| Compound | System | Theory | Remark | Result |
|---|---|---|---|---|
| H-terminated Si(001)-(2×1) under +3.0% in-plane strain | neutral Sb atom on Si's site, surface cell area 2.51 nm² | r²SCAN+rVV10 | this method missed its lab check | segregation energy to the 6th atomic layer from the 9th (negative = energetically favored) -0.03 eV; segregation energy from the ninth atomic layer to the top atomic layer, with that site's H gone to the gas as ½ H2 (negative if favourable) -0.93 eV |
| Cl-covered Si(001)-2×1 | neutral Sn atom on Si's site, 2.36 nm² cell | r²SCAN+rVV10 | this method missed its lab check | segregation energy to the 6th atomic layer from the 9th (negative = energetically favored) -0.01 eV |